According to transition-state theory on HSE06-D3(BJ)//r2SCAN+rVV10 (no better than guessing on published processes), the initial uptake of bis(ethylcyclopentadienyl)ruthenium after the inhibitor butylphosphonic acid (100 Pa; a full layer wherever it stays) on amorphous WO3 with 4.1 OH per nm² (a model of tungsten's native oxide) versus methylated amorphous SiO2 (a model of SiOCH), with 2.8 Si-CH3 and 1.4 OH per nm² (precursor pressure of 10 Pa) (remark: r2SCAN+rVV10 missed its lab check on sticking probabilities; first steps on ideal surfaces, not a film's selectivity; one patch of a glass that a learned potential made; the slab may have a lower form; this approach missed its lab check on selectivity; uptake on oxidised W is rough) has a log₁₀ of the uptake selectivity ratio, oxidized W over SiOCH, at 150 °C of 7.7, a log₁₀ of the uptake selectivity ratio, oxidized W over SiOCH, at 250 °C of 6.1 and a log₁₀ of the uptake selectivity ratio, oxidized W over SiOCH, at 350 °C of 5.1.